Simulation summary

baddeleyite-type HfO2, Ta_Hf–La_Hf center, charge +1, spin 1/2, about C1 symmetry, nucleus: La with 7 O at 2.29 to 2.42 Å, part of the defect, 2.35 Å from the atom with the most spin; DD-PBE0 on HSE06 geometries; net spin on the atom (in its Voronoi cell) 0.024 electrons
4H-SiC (P63mc), vanadium (V, which isn't a vacancy) on Si's site, 4H polytype, charge 0, spin 1/2, on the quasi-cubic site of Si, about Cs symmetry, nucleus: Si with 4 C at 1.87 to 1.90 Å, 3.07 Å from the atom with the most spin, mean of 2 alike; r²SCAN on HSE06 geometries; net spin on the atom (in its Voronoi cell) 0.008 electrons